Experiment gives Y2Ti2O5S2 (I4/mmm) a band gap of 1.9 eV. Y2Ti2O5S2 in I4/mmm was studied in HSE06 hybrid DFT, where its calculated E_g equals 1.96 eV.
Zn2TiGeN4 in I-4 was studied in r2SCAN meta-GGA, where its calculated E_g equals 2.85 eV.